DFT results

Ti2RhZn intermetallic (P4/mmm, no. 123) by r²SCAN → mean Bader basin volume (Ti) 10.5 Å³, mean Bader basin volume (Rh) 22.2 Å³, mean Bader basin volume (Zn) 16.8 Å³
TiPt3Al intermetallic (C2/c, no. 15) by r²SCAN → plasma frequency 3.65 eV, rms Fermi velocity 4.57 ×10⁵ m/s, resistivity times mean free path 18.1 ×10⁻¹⁶ Ω m², lowest plasma frequency 2.33 eV, highest plasma frequency 5.00 eV, resistivity times mean free path along best axis 10.1 ×10⁻¹⁶ Ω m²
K2NaNiF6 (potassium sodium nickel fluoride) (I4/mmm, no. 139) by HSE06 → sizes of the largest moments within atomic spheres (Ni) 0.83 μB
Ga2(SO4)(TeO3)(OH)2 (P21/m, no. 11) by r2SCAN+rVV10 → elastic constant (C11) 135 GPa, elastic constant (C12) 46.2 GPa, elastic constant (C13) 45.7 GPa, elastic constant (C22) 155 GPa, elastic constant (C23) 30.5 GPa, elastic constant (C33) 80.1 GPa